HSE06-D3(BJ)//r2SCAN+rVV10 with a ωB97M-V cluster correction predicts that the etch step (*O)3Si(CF3) + HF(g) → (*O)2SiF(CF3) + *OH (HF breaking the Si-O back bond) on α-cristobalite SiO2(101) with 4.9 single silanols per nm² (1.63 nm² cell) (remark: not checked against measurements) has a pre-reaction adsorption energy (negative = favorable) of -0.48 eV and a relative energy of the product (separated reactants = 0) of -0.32 eV. r2SCAN on HSE06 geometries predicts that O-site C in α-Al$_{2}$O$_{3}$ (charge +1, spin 1/2, about C1 symmetry, nucleus: Al with 5 O at 1.85 to 2.00 Å and 1 C at 2.06 Å, 2.06 Å from the atom with the most spin) (remark: this charge is never the stable one) has a quadrupole coupling constant C$_{Q}$(²⁷Al) of -4.06 MHz and a Voronoi atomic spin population ρ of 0.033 electrons.